First-principles data

crystal; symmetry; system; functional; remark; equilibrium activation enthalpy of vacancy-assisted diffusion, with its most stable site as the zero of energy [eV]
cubic iridium; Fm3̄m; W in solid solution; PBEsol on r2SCAN geometries; the same calculation in r2SCAN missed its lab check on differences between solutes; 5.11